Experiment gives Fe (Im-3m) a saturation moment per atom of 2.2 μB (bulk). Within LDA (VWN), bcc Fe (Im-3m) is found to have a magnetization M of 2.2 μB/atom.